Simulation summary

HfTa3C2As2(11-20) surface [P3m1, #156], 6.6 Å slab by DFT-PBEsol -> E_surf 2.62 J m-2
Mg5In6Al(0 0 1) surface [Immm, #71], 13.6 Å slab by DFT-HSE06 (remark: doubtful: it includes the strain energy of another functional's geometry) -> E_surf 0.60 J m-2
MgPdGa(10-10) surface [P-62m, #189], 8.5 Å slab by PET-OMAD-S (machine-learned potential) -> E_surf 1.12 J m-2
Rh5Cu(1 0 1) surface [P4/mmm, #123], 5.2 Å slab by DFT-r2SCAN -> E_surf 2.47 J m-2
SrAgZn2In [Imm2], (100) surface, 8.7 Å film by DFT-r2SCAN -> E_surf 0.79 J m-2
plutonium(0 1 0) surface [Fddd, #70], 9.7 Å slab by DFT-PBEsol -> E_surf 2.43 J m-2
HfWSi(1 0 0) surface [Pnma, #62], 6.9 Å slab by DFT-r2SCAN -> E_surf 3.37 J m-2
Mg2YAu2(1 0 0) surface [I4/mmm, #139], 4.0 Å slab by DFT-HSE06 (remark: doubtful: it includes the strain energy of another functional's geometry) -> E_surf 1.01 J m-2
Y2AuSi2(1 0 0) surface [P4/mbm, #127], 13.6 Å slab by sX-LDA (remark: doubtful: it includes the strain energy of another functional's geometry) -> E_surf 1.49 J m-2
CaMgYZn(1 1 0) surface [F-43m, #216], 5.2 Å slab by MS1 (remark: doubtful: it includes the strain energy of another functional's geometry) -> E_surf 0.66 J m-2
FeAs4(0 0 1) surface [C2/m, #12], 18.6 Å slab by DFT-PBEsol -> E_surf 1.27 J m-2
Y3Ni2AuIn3(10-10) surface [P-62m, #189], 13.0 Å slab by vdW-DF2 (remark: doubtful: it includes the strain energy of another functional's geometry) -> E_surf 0.94 J m-2
SrCaNCl(11-20) surface [R3m, #160], 7.5 Å slab by SCAN+rVV10 (remark: doubtful: it includes the strain energy of another functional's geometry) -> E_surf 0.99 J m-2
Cd2Zn3S3Se2(1 0 0) surface [Imm2, #44], 7.9 Å slab by PET-OMAD-S+D3(BJ) (machine-learned potential) -> E_surf 0.66 J m-2
Ca3Pd2Sn3(0 1 0) surface [C2/m, #12], 9.2 Å slab by DFT-r2SCAN (remark: doubtful: the cells may differ in a second way, such as a distortion that only some of them made, so their differences needn't come from the stated change) -> E_surf 1.00 J m-2
CuIn2Sn2(1 1 0) surface [C2/c, #15], 11.2 Å slab by PET-OMAD-S (machine-learned potential) -> E_surf 0.53 J m-2
YSc2Te4 [C2/m], (001) surface, 19.2 Å film by r2SCAN+SOC (remark: doubtful: it includes the strain energy of another functional's geometry) -> E_surf 0.92 J m-2
TiTaMoAl [P4mm], (110) surface, 6.9 Å film by DFT-r2SCAN -> E_surf 2.39 J m-2
Pb3SnS3Se(11-20) surface [R3m, #160], 4.2 Å slab by HISS+SOC (remark: doubtful: it includes the strain energy of another functional's geometry) -> E_surf 0.09 J m-2
TaCo6Ge6 [P6/mmm], (10-11) surface, 7.5 Å film by DFT-r2SCAN -> E_surf 1.62 J m-2
Ti4NbGa3 [I4/mmm], (100) surface, 10.9 Å film by DFT-PBEsol -> E_surf 2.04 J m-2
zinc-blende InP [F-43m], (110) surface, 10.4 Å film by DFT-r2SCAN -> E_surf 0.73 J m-2; vs experimental value: surface energy 0.86 J/m² (single crystal, (110) face, indentation bend fracture)
HfZrMoIr [F-43m], (110) surface, 9.2 Å film by DFT-r2SCAN -> E_surf 2.42 J m-2
Ti7Nb3(0 1 0) surface [C2/m, #12], 9.2 Å slab by DFT-PBEsol -> E_surf 2.02 J m-2